First-principles data

According to DFT (r2SCAN), ThSi2-type barium digermanide has a cell parameter a of 4.806 Å and a c lattice constant of 14.779 Å. In experiments on BaGe2 (I41/amd), a = 4.755, c = 14.73 Å (alpha-ThSi2 type, high-pressure phase, X-ray diffraction).